Calculated properties

NaTa2Si2O8(PO4) (space group Cc) was studied in r2SCAN, where its average Bader charge of Na equals 0.91 e, its average Bader charge of Ta equals 3.16 e, its average Bader charge of Si equals 3.34 e, its average Bader charge of P equals 3.92 e and its average Bader charge of O equals -1.49 e. monoclinic PuLaTl2S4 (space group P2/m, no. 10) was studied in r2SCAN+rVV10, where its computed E_g (direct) equals 0.98 eV and its computed band gap with SOC equals 0.73 eV. Rb2BiPuTe4 (space group P2/m) was studied in r2SCAN+rVV10, where its average volume of rubidium atoms by Bader partitioning equals 30.1 Å3, its average volume of bismuth atoms by Bader partitioning equals 27.0 Å3, its average volume of plutonium atoms by Bader partitioning equals 23.7 Å3 and its average volume of tellurium atoms by Bader partitioning equals 49.3 Å3. Within r2SCAN, orthorhombic Ag3CuLa3 (space group Imm2, no. 44) is found to have a V_zz at the Cu nucleus of 5.49 ×10²¹ V/m², a copper electric field gradient (EFG) asymmetry parameter of 0.52, an unsigned quadrupole coupling constant (QCC) of Cu of 29.2 MHz and a highest pure quadrupole resonance frequency of copper of 15.2 MHz.